{"formula": "monoclinic hafnia", "case": "Zr_Hf-Zr_Hf associate, M_tot = 0 μ_B at q = 0, M_tot = 1 μ_B at q = -1", "xc": "DD-r2SCAN + one-dimensional multiphonon theory with HSE06 coupling", "remark": "from an extrapolated curve; near or past the s-wave limit, so it only shows fast capture; such values missed their lab check badly, and real capture can be far faster", "direct multiphonon capture cross-section at 300 K (electron capture at charge 0) [cm²]": 1.2e-13}
{"formula": "4H-silicon carbide", "sg": "P6_3mc", "case": "C_i-P_C associate, at the h site of C, total magnetic moment 1 μ_B for q = 0 and 0 μ_B for q = -1", "xc": "HSE06 + one-dimensional multiphonon theory", "remark": "such values missed their lab check badly, and real capture can be far faster", "direct multiphonon capture cross-section at 300 K (electron capture at charge 0) [cm²]": 4.8e-16, "direct multiphonon capture cross-section at 150 K (electron capture at charge 0) [cm²]": 5.3e-16, "direct multiphonon capture cross-section at 450 K (electron capture at charge 0) [cm²]": 5.5e-16, "direct multiphonon capture coefficient at 300 K (electron capture at charge 0) [cm³/s]": 9.5e-09, "activation energy of the capture cross-section near 300 K (electron capture at charge 0) [eV]": 0.00}
{"formula": "gallium nitride", "case": "H_i-Al_Ga associate, M_tot = 1 μ_B at q = 0, M_tot = 0 μ_B at q = -1", "xc": "HSE06 + one-dimensional multiphonon theory", "remark": "one charge is never the lowest (negative U); the pair isn't bound at some charges; such values missed their lab check badly, and real capture can be far faster", "direct multiphonon capture cross-section at 300 K (electron capture at charge 0) [cm²]": 4.8e-14, "direct multiphonon capture cross-section at 150 K (electron capture at charge 0) [cm²]": 6.9e-14, "direct multiphonon capture cross-section at 450 K (electron capture at charge 0) [cm²]": 3.7e-14, "direct multiphonon capture coefficient at 300 K (electron capture at charge 0) [cm³/s]": 1.2e-06, "activation energy of the capture cross-section near 300 K (electron capture at charge 0) [eV]": -0.01}
{"formula": "anatase titanium dioxide", "case": "Cu_Ti, M_tot = 5 μ_B at q = +2, M_tot = 4 μ_B at q = +1", "xc": "r2SCAN + one-dimensional multiphonon theory with HSE06 coupling", "remark": "the same atoms are lower as another defect; from an extrapolated curve; other routes probably dominate; such values missed their lab check badly, and real capture can be far faster", "direct multiphonon capture cross-section at 300 K (electron capture at charge +2) [cm²]": 3.3e-23}
{"formula": "ordered Hf0.5Zr0.5O2", "sg": "Pc", "case": "H_i-Ta_Hf associate, spin magnetic moments of 1 and 0 μB in charge states -1 and -2, respectively, metastable in charge state -2", "xc": "HSE06 + one-dimensional multiphonon theory", "remark": "a lower electronic state was found; such values missed their lab check badly, and real capture can be far faster", "direct multiphonon capture cross-section at 300 K (electron capture at charge -1) [cm²]": 3.7e-18, "direct multiphonon capture cross-section at 150 K (electron capture at charge -1) [cm²]": 1.1e-19, "direct multiphonon capture cross-section at 450 K (electron capture at charge -1) [cm²]": 1.7e-17, "direct multiphonon capture coefficient at 300 K (electron capture at charge -1) [cm³/s]": 3.2e-11, "activation energy of the capture cross-section near 300 K (electron capture at charge -1) [eV]": 0.11}
{"formula": "α-aluminum oxide", "sg": "R-3c", "case": "As_Al, M_tot = 0 μ_B at q = +2, M_tot = 1 μ_B at q = +1", "xc": "HISS + one-dimensional multiphonon theory with HSE06 coupling", "remark": "one charge is never the lowest (negative U); from an extrapolated curve; other routes probably dominate; such values missed their lab check badly, and real capture can be far faster", "direct multiphonon capture cross-section at 300 K (electron capture at charge +2) [cm²]": 3.3e-17}
{"formula": "diamond cubic Si", "sg": "Fd-3m", "case": "C on Si's site next to interstitial Cr, net spin 5 μB at charge +1 and 4 μB at charge 0, in a metastable form at charge +1", "xc": "r2SCAN + one-dimensional multiphonon theory with HSE06 coupling", "remark": "the pair isn't bound at some charges; the carrier changes its orbital on the way; from an extrapolated curve; near or past the s-wave limit, so it only shows fast capture; such values missed their lab check badly, and real capture can be far faster", "direct multiphonon capture cross-section at 300 K (electron capture at charge +1) [cm²]": 1.4e-13}
{"formula": "IGZO", "sg": "P2/m", "case": "Zn_Ga-W_In associate, with an ordered cation distribution, In sublattice site surrounded by 6 O at 2.19 Å on average, net spin moment 0 μB when the charge is +2 and 1 μB when it is +1", "xc": "r2SCAN + one-dimensional multiphonon theory with HSE06 coupling", "remark": "such values missed their lab check badly, and real capture can be far faster", "direct multiphonon capture cross-section at 300 K (hole capture at charge +1) [cm²]": 1.1e-22}